DFT results

W2V2S7Se (P3m1) / PBEsol+DMFT / long-time d-shell moment in the paramagnet (maximum over sites): 0.490 Bohr magnetons / maximum equal-time d-shell moment: 1.828 Bohr magnetons
Al<sub>4</sub>Ga<sub>4</sub>Se<sub>5</sub>Te<sub>3</sub> (No. 156), As substituting for Te (site 1 of 3), sublattice concentration 1/9 / MACE-MPA-0+D3(BJ) (machine-learned potential) / substitutional energy: 0.82 eV
Ir<sub>3</sub>MgV<sub>2</sub> (No. 123), (101) facet, 8.2 Å slab / HSE06 / average DOS within approximately ±0.2 eV of the Fermi level: 0.445 states/eV per atom
MnS<sub>6</sub>Sc<sub>3</sub> (No. 146), Y substituting for Sc (site 1 of 3), sublattice concentration 1/9 / HSE06 (remark: doubtful: it includes the strain energy of another functional's geometry) / substitutional energy: -0.34 eV